Computed values

Calculations on BaMg3GeN4 [I4/m] with an estimate of Ce³⁺'s light (r2SCAN+U ΔSCF and a learned potential's force constants) yield an estimated Stokes shift of Ce³⁺ of 0.18 eV and an estimated width of each of Ce³⁺'s two emission bands at 300 K of 167 meV.